{"compound": "AgZnInTe3", "space_group": "Cm", "method": "self-consistent phonons (a learned potential corrected by r2SCAN+rVV10, on DFT's structure as the potential relaxed it when warm)", "temperature from which it is stable by SCPH in a potential corrected to r2SCAN [K]": 0.0, "anharmonicity σ, without zero-point motion, at 300 K by SCPH in a potential corrected to r2SCAN": 0.28, "static frequency of the softest mode that doubles the cell at 300 K by SCPH in a potential corrected to r2SCAN [cm⁻¹]": 23, "static frequency of the lowest optical mode at Γ at 300 K by SCPH in a potential corrected to r2SCAN [cm⁻¹]": 29, "static frequency of the lowest optical mode at Γ, if it's polar, at 300 K by SCPH in a potential corrected to r2SCAN [cm⁻¹]": 29, "lowest static frequency in the superlattice at 300 K by SCPH in a potential corrected to r2SCAN [cm⁻¹]": 21}
{"compound": "Ba3AsP2", "space_group": "P-62m", "system": "temperature: 300", "method": "self-consistent phonons (a learned potential corrected by r2SCAN, on DFT's structure as the potential relaxed it when warm)", "temperature from which it is stable by SCPH in a potential corrected to r2SCAN [K]": 0.0, "anharmonicity σ, without zero-point motion, at 300 K by SCPH in a potential corrected to r2SCAN": 0.22}
{"compound": "In3Te2", "space_group": "R-3m", "system": "temperature: 300", "method": "self-consistent phonons (a learned potential corrected by r2SCAN, on DFT's structure as the potential relaxed it when warm)", "temperature from which it is stable by SCPH in a potential corrected to r2SCAN [K]": 0.0, "anharmonicity σ, without zero-point motion, at 300 K by SCPH in a potential corrected to r2SCAN": 0.37}
{"compound": "AuBr2", "space_group": "P-1", "system": "temperature: 300", "method": "self-consistent phonons (a learned potential corrected by r2SCAN+rVV10, on DFT's structure as the potential relaxed it when warm)", "temperature from which it is stable by SCPH in a potential corrected to r2SCAN [K]": 0.0, "anharmonicity σ, without zero-point motion, at 300 K by SCPH in a potential corrected to r2SCAN": 0.30}